First-principles data

compound & case & theory & Pt partial atomic charge (Hirshfeld) [e] & Pt Hirshfeld spin population \\
\hline
gaseous Pt(CO)3(CNMe)⁻ & doublet, in loosely held pieces, anion of: tricarbonyl(methyl isocyanide)platinum & ωB97X-D3(BJ) & -0.02 & 0.17 \\